* Cu2H in C2/m, neutral B interstitial, 36-atom cell: PBE+D3(BJ) electronic DOS in a window of about ±0.4 eV centered on the Fermi energy 0.171 states/eV per atom
* fcc elemental ruthenium, Pt(Ru), 1-in-27 replacement: r2SCAN electronic DOS in a window of about ±0.4 eV centered on the Fermi energy 0.985 states/eV per atom
* TaSi2 in P3212, Al substituting for Si, 1 in 18: r2SCAN electronic DOS in a window of about ±0.4 eV centered on the Fermi energy 0.277 states/eV per atom
* tetragonal Zr2Ir in I4/mcm: PBEsol electronic DOS in a window of about ±0.4 eV centered on the Fermi energy 1.128 states/eV per atom
* rhombohedral InAl2BSb4 in R3m, Si(B), 1-in-4 replacement: LDA electronic DOS in a window of about ±0.4 eV centered on the Fermi energy 0.116 states/eV per atom
* hexagonal Th5Bi3 in P6_3/mcm, Sn(Bi), x_Sn = 16.7%: r2SCAN+SOC electronic DOS in a window of about ±0.4 eV centered on the Fermi energy 1.009 states/eV per atom
* monoclinic PtSSe in P2_1/m, V(Pt)[0], 24-atom simulation cell: PBE+D3(BJ) (remark: doubtful: the average over energy may be far from the value at the Fermi level itself, and can even change the other way) electronic DOS in a window of about ±0.4 eV centered on the Fermi energy 0.313 states/eV per atom
* AlPb in P4/mmm: LAK (remark: doubtful) electronic DOS in a window of about ±0.4 eV centered on the Fermi energy 0.535 states/eV per atom
* trigonal Ga2AlN2As in P3m1, O(N) (next to 4 Ga), 1-in-8 replacement: PBEsol electronic DOS in a window of about ±0.4 eV centered on the Fermi energy 0.189 states/eV per atom
* monoclinic TaVN2 in Cm: revPBE (remark: doubtful) electronic DOS in a window of about ±0.4 eV centered on the Fermi energy 0.238 states/eV per atom
* cubic CuAu7 in Fm-3m, Mn(Cu), 1-in-4 replacement: PBE electronic DOS in a window of about ±0.4 eV centered on the Fermi energy 0.330 states/eV per atom, spin polarization near the Fermi level -8.09 %, total spin magnetic moment of the cell 4.694 Bohr magnetons, largest single-site spin moment (m_max) 4.241 Bohr magnetons
* rhombohedral CSi7 in R3, As(Si) (site 2 of 3), 1-in-28 replacement: RPBE electronic DOS in a window of about ±0.4 eV centered on the Fermi energy 0.208 states/eV per atom
* tetragonal indium monobismuthide in P4/nmm: PBEsol electronic DOS in a window of about ±0.4 eV centered on the Fermi energy 0.320 states/eV per atom
* ZrNb2Mo3C6 in P2/m: WC electronic DOS in a window of about ±0.4 eV centered on the Fermi energy 0.427 states/eV per atom
* O3-NaTiO2 in R-3m: PBEsol electronic DOS in a window of about ±0.4 eV centered on the Fermi energy 0.488 states/eV per atom
* SnGe in R3m: PBEsol electronic DOS in a window of about ±0.4 eV centered on the Fermi energy 0.168 states/eV per atom
* L21 MnFe2Al: PBE electronic DOS in a window of about ±0.4 eV centered on the Fermi energy 0.853 states/eV per atom, spin polarization near the Fermi level 74.39 %, largest single-site spin moment (m_max) 2.306 Bohr magnetons
* rock-salt CrN in Fm-3m, W substituting for Cr, 1 in 16: PBEsol (remark: not the ground state) electronic DOS in a window of about ±0.4 eV centered on the Fermi energy 0.863 states/eV per atom, spin polarization near the Fermi level 49.26 %, total spin magnetic moment of the cell 32.24 Bohr magnetons, largest single-site spin moment (m_max) 1.873 Bohr magnetons
* rhombohedral Ga4PbSi in R3m, Cd(Pb), 1-in-4 replacement: WC electronic DOS in a window of about ±0.4 eV centered on the Fermi energy 0.402 states/eV per atom
* hexagonal SnReS4 in P-6m2: PBE+D3(BJ) electronic DOS in a window of about ±0.4 eV centered on the Fermi energy 0.343 states/eV per atom
* orthorhombic TiW2NbSi4 in Pmm2, V(W)[0] (next to 6 Si, 4 Ti and 2 W), 32-atom simulation cell: r2SCAN electronic DOS in a window of about ±0.4 eV centered on the Fermi energy 0.491 states/eV per atom
* cubic ThPt2 in Fd-3m, Lu(Th), 1-in-8 replacement: r2SCAN+SOC electronic DOS in a window of about ±0.4 eV centered on the Fermi energy 0.593 states/eV per atom
* tetragonal GePb2 in I-4m2, V(Ge)[0], 30-atom simulation cell: PBEsol electronic DOS in a window of about ±0.4 eV centered on the Fermi energy 0.391 states/eV per atom
* A15 Mo3Ir: PBE electronic DOS in a window of about ±0.4 eV centered on the Fermi energy 1.119 states/eV per atom
* TaNbN2 in Pm, neutral N vacancy (site 3 of 6), 24-atom cell: PBE electronic DOS in a window of about ±0.4 eV centered on the Fermi energy 0.250 states/eV per atom
* trigonal TiMoSe2Te2 in P3m1, Se(Te)[0] (next to 3 Mo), 24-atom simulation cell: r2SCAN electronic DOS in a window of about ±0.4 eV centered on the Fermi energy 0.294 states/eV per atom
* monoclinic TaWS2Se2 in Cm: LDA (remark: doubtful) electronic DOS in a window of about ±0.4 eV centered on the Fermi energy 0.450 states/eV per atom
* Heusler TiNi2Al, Al(Ni)[0], 32-atom simulation cell: PBEsol electronic DOS in a window of about ±0.4 eV centered on the Fermi energy 0.718 states/eV per atom
* trigonal platinum ditelluride in P-3m1, Br(Te), 1-in-18 replacement: PBEsol electronic DOS in a window of about ±0.4 eV centered on the Fermi energy 0.415 states/eV per atom
* tetragonal Li3TlTeSe2 in P4/mmm: PBEsol electronic DOS in a window of about ±0.4 eV centered on the Fermi energy 0.288 states/eV per atom
* cubic Rb2SbCl6 in Fm-3m: r2SCAN electronic DOS in a window of about ±0.4 eV centered on the Fermi energy 0.256 states/eV per atom
* CuAl3 in P-3m1, Cd substituting for Al (next to 9 Al and 3 Cu), 1 in 27: PBEsol electronic DOS in a window of about ±0.4 eV centered on the Fermi energy 0.330 states/eV per atom